CuTi2Te4 (space group I41/amd), Hf substituting for Ti, 1 in 8
functional: PBEsol+DMFT
largest lasting moment of a d shell in the paramagnet: 0.406 μB
largest instantaneous moment of a d shell: 1.595 μB

tantalum manganese germanide (Ta2Mn3Ge) (space group R-3m)
functional: PBEsol+DMFT
largest lasting moment of a d shell in the paramagnet: 1.172 μB
largest instantaneous moment of a d shell: 2.285 μB